N on O's site near the interface of amorphous HfO2 on amorphous SiO2, 1.3 Å into the amorphous HfO2 from interface 1, at a site bonded to 3 Hf by HISS (remark: one site in one model; a metastable level in HSE06; includes a wider rearrangement of the stack; not converged with the cell's size; the same calculation in HSE06 missed its lab check) → ε(+2/+1) − E$_{VBM}$, a-HfO$_2$ 3.09 eV, ε(+1/0) − E$_{VBM}$, a-HfO$_2$ 2.39 eV